LuNaO2 [I41/amd], gap: HSE06, wavelength: 589, thickness: 500 by PBE with spin-orbit coupling, by independent particles and with the shift to HSE06's gap, at 589 nm => real part of the refractive index at 589 nm including spin-orbit effects (provided the direct gap exceeds the photon energy) 1.92, refractive-index anisotropy Δn at 589 nm (when below the direct energy gap, including spin-orbit effects) 0.026